Calculated properties

Compound, Method, Remark, Result
Ba2In2O5(100)/monoclinic Ga2O3(100) heterostructure, r2SCAN+rVV10 with HSE06 band edges, -, valence offset (film less substrate) 2.81 eV; conduction offset (film less substrate) 0.821 eV
P4/nmm ZrS(001) on F-43m InAs(110), r2SCAN+rVV10, this method failed a lab check: work of separation, work of separation 0.652 J/m²
Si3Ge(110) [diamond structure (100)]/MoSe2(0001) heterostructure, r2SCAN+rVV10 with HSE06 band edges, -, valence offset (film less substrate) 0.613 eV; conduction offset (film less substrate) 0.0367 eV
I4/mcm RbN3(112) on P42/mnm TiO2(100), r2SCAN+rVV10 with HSE06 band edges, -, valence offset (film less substrate) 0.710 eV; conduction offset (film less substrate) 2.89 eV